{"compound": "MnAl5", "space_group": "No. 189", "method": "r2SCAN", "interband ε2 (0.5 eV)": 84, "interband ε2 (0.75 eV)": 62, "interband ε2 (1 eV)": 70, "interband ε2 (1.25 eV)": 69, "interband ε2 (1.5 eV)": 77, "interband ε2 (2 eV)": 46}
{"compound": "AgTe", "space_group": "No. 62", "method": "r2SCAN+rVV10", "hole mass (along a) [m_e]": 0.87, "hole mass (along b) [m_e]": 0.96, "hole mass (along c) [m_e]": 2.4}
{"compound": "CaAu4Cd2", "space_group": "No. 139", "method": "r2SCAN", "elastic constant (C11) [GPa]": 140, "elastic constant (C12) [GPa]": 83.2, "elastic constant (C13) [GPa]": 65.3, "elastic constant (C33) [GPa]": 146, "elastic constant (C44) [GPa]": 17.0, "elastic constant (C66) [GPa]": 32.3}
{"compound": "TaRu4Ga3", "space_group": "No. 139", "method": "r2SCAN", "electrons per atom (filled shells, Ta 5d)": 3.6, "band centre from the Fermi level (filled shells, Ta 5d) [eV]": -3.20, "electrons per atom (filled shells, Ru 4d)": 7.4, "band centre from the Fermi level (filled shells, Ru 4d) [eV]": -2.30, "electrons per atom (filled shells, Ga 4s)": 1.0, "band centre from the Fermi level (filled shells, Ga 4s) [eV]": -7.50}
{"compound": "PdZrTe3", "space_group": "No. 11", "method": "r2SCAN+rVV10", "field gradient Vzz (Pd) [×10²¹ V/m²]": 3.66, "field gradient's asymmetry (Pd)": 0.50, "quadrupole coupling size (Pd) [MHz]": 58.4, "highest NQR line (Pd) [MHz]": 16.8, "field gradient Vzz (Zr) [×10²¹ V/m²]": -1.35, "field gradient's asymmetry (Zr)": 0.58}
{"compound": "SrMnC", "space_group": "No. 129", "method": "r2SCAN+rVV10", "log moment slope with log volume": 0.40, "hydrostatic bulk modulus [GPa]": 65.6}
{"compound": "Sn5Sb4Te", "space_group": "No. 71", "method": "r2SCAN+rVV10", "bulk modulus [GPa]": 58}
{"compound": "Nb5Mo4Zn", "space_group": "No. 123", "method": "r2SCAN", "absorption of a small sphere in water (400 to 700 nm) [μm²/μm³]": 11, "absorption of a small sphere in water (700 to 1350 nm) [μm²/μm³]": 3.6}
{"compound": "CsAu2SbSe4", "space_group": "No. 23", "method": "r2SCAN+rVV10", "energy of formation [eV/atom]": -0.41}
{"compound": "BaCoIn4", "space_group": "No. 51", "method": "r2SCAN", "field gradient Vzz (Ba) [×10²¹ V/m²]": -5.16, "field gradient's asymmetry (Ba)": 0.48, "quadrupole coupling size (Ba) [MHz]": 29.4, "highest NQR line (Ba) [MHz]": 15.3, "field gradient Vzz (Co) [×10²¹ V/m²]": 1.60, "field gradient's asymmetry (Co)": 0.74}
{"compound": "Cs2PbZnO4", "space_group": "I-4", "method": "r2SCAN+SOC", "valence spin splitting [meV]": 0.00, "valence spin splitting coefficient α [eV Å]": 0.06, "conduction spin splitting [meV]": 0.00}
{"compound": "Rb2AsCl5", "space_group": "No. 107", "method": "r2SCAN+SOC", "valence spin splitting [meV]": 0.00, "conduction spin splitting [meV]": 0.00, "conduction spin splitting coefficient α [eV Å]": 0.09}